| crystal | system | method | remark | result |
|---|---|---|---|---|
| CH₃CCHCCH(ads) → CH₂CCHCCH(ads) + H(ads) on the Mo(321) surface | - | rev-vdW-DF2 | - | C-H distance in the transition state (breaking bond) 1.52 Å; magnitude of the transition state's imaginary frequency (rigid slab) 989 cm-1; net Bader charge on the adsorbate in the transition state -1.88 e; zero-point correction to the forward barrier -0.13 eV |
| disordered RuO2 layer on Ru(0001), with 3.8 OH per nm² (a model of ruthenium's native oxide) | reaction AcOH → OAc* + H* (by O-H scission; AcOH = acetic acid), 1.57 nm² cell, gas at 10 Pa | transition-state theory on r2SCAN+rVV10 | this method missed its lab check on sticking probabilities; a lower path may exist; one patch of a glass that a learned potential made; the saddle may be that of another motion; with estimated vibrations | log10 of the prefactor of the reaction from the adsorbed state in s⁻¹ (250 °C) 13.0; log10 of the rate constant of the reaction from the adsorbed state in s⁻¹ (250 °C) 7.8 |